{"compound": "CdTe (cadmium(II) telluride)", "space_group": "Pnma", "system": "(1 0 0) surface plane, 14.1 Å thick film", "method": "HSE06 hybrid DFT", "average nearest-neighbor distance [angstrom]": 2.806, "film thickness t from the outermost nuclear positions [angstrom]": 11.73, "minimum nearest-neighbour distance [angstrom]": 2.775}